Calculated properties

## Si(100)-(2×1) slab fully H-capped at the dimers, one H per dimer atom, etch step (*Si)2(*SiH)SiH + NH3(g) → (*Si)(*SiH)SiH(NH2) + *SiH (NH3 breaking the Si-Si back bond), 1.18 nm^2 surface supercell
HSE06-D3(BJ)//r2SCAN+rVV10 results
remark: not checked against measurements
energy of adsorption before the reaction step (negative if bound): -0.27 eV
reaction energy from the separated reactants to the product: 0.36 eV

## otherwise Cl-covered Ge(001) with a (2×1) reconstruction, reaction BH3(g) → BH2* + H* (dissociative adsorption) at the two atoms of one dimer (bare Ge and bare Ge), periodic surface cell, 2.56 nm²
HSE06-D3(BJ)//r2SCAN+rVV10 with a ωB97M-V cluster correction results
remark: not checked against measurements
energy of adsorption before reaction, with negative values for bound states: -1.28 eV

## hydroxylated (101) surface of α-cristobalite SiO$_{2}$, 4.9 OH nm⁻², all single silanols, reaction Mg-O-H* + HfCl4 → Mg-O-HfCl3* + HCl (next cycle's ligand exchange; following O-H* + MgCp2 → O-Mg(C5H5)* + CpH and then O-Mg(C5H5)* + H2O → O-Mg(OH)* + CpH; the grafted Mg is bonded to two O and one OH of the surface), periodic surface cell, 1.63 nm²
r2SCAN+rVV10 results
remark: not checked against measurements; other bonds change too; the reference surface relaxed to a lower form
energy of adsorption before reaction, with negative values for bound states: -2.26 eV
overall reaction energy, from separated reactants to separated products: -0.11 eV
product-complex energy relative to the separated reactants (products adsorbed, not yet desorbed): -0.61 eV
energy required to desorb the gaseous product: 0.50 eV

## amorphous InGaZnO$_{4}$ surface with an OH density of 6.9 nm⁻², etch step HF(g) → F (on 1 In) + H (on 1 O) (HF splitting its H-F bond, starting over In and O), 1.16 nm^2 surface supercell
RPBE//r2SCAN+rVV10 results
remark: not checked against measurements; one patch of a glass that a learned potential made; the surface is metastable, as it has a lower form
energy of adsorption before the reaction step (negative if bound): -0.23 eV
reaction energy from the separated reactants to the product: -0.39 eV